tetragonal BaPbTi2O6 (P4/mmm, #123), with the lattice vectors of BaPbHf2O6; GGA-PBEsol (remark: doubtful); electron band mass 0.69 m_e
rhombohedral SbFeO3 (R3m, #160), [0001] axis strained uniaxially by -1.5%; GGA-PBE; electron band mass 2.98 m_e
rhombohedral Y2PbSnO6 (R-3, #148); DFT-LDA; electron band mass 1.11 m_e
monoclinic MgSn2GeO4 (Cm, #8); DFT-LDA; electron band mass 0.42 m_e